Simulation summary

formula, space group, functional, result
SrMgZn10, Pmmm, r²SCAN, spectral extent of optical hyperbolicity 0.00 eV; ⟨ε_2^inter⟩ (800–2500 nm) 49
ScNbH4, P4/mmm, r²SCAN, mean atomic volume 8.3 Å³/atom
USnSe3, P21/m, r²SCAN+rVV10, average Bader charge of U 1.94 e; average Bader charge of Sn 0.94 e; average Bader charge of Se -0.96 e
Sr2VWO6, Fm-3m, r²SCAN+U, ΔE_hull 0.0 meV atom⁻¹; ρ 6.75 g cm⁻³
LiTlPu2S4, Cmcm, r²SCAN, minimum lithium–sulfur bond distance d_min 2.37 Å; minimum plutonium–sulfur bond distance d_min 2.77 Å; minimum thallium–sulfur bond distance d_min 3.18 Å
LaSc5Rh4, P4/mmm, r²SCAN, DOS(E_F) 0.53 per eV per atom
Na5SbS4Cl2, Amm2, r²SCAN+rVV10 shifted to the HSE06 gap, refractive index along the a axis at 589 nm 1.90; refractive index at 589 nm for light polarized along b 1.93; real part of the refractive index for E ∥ c at 589 nm 1.95
SrSnSe2F, P4/nmm, r²SCAN, principal EFG component V_zz at the Sr site 1.61 ×10²¹ V/m²; (V_xx − V_yy)/V_zz at the Sr site 0.00; Sr NQCC (absolute value) 11.9 MHz; highest Sr NQR frequency 1.98 MHz; principal EFG component V_zz at the Sn site -15.0 ×10²¹ V/m²; (V_xx − V_yy)/V_zz at the Sn site 0.00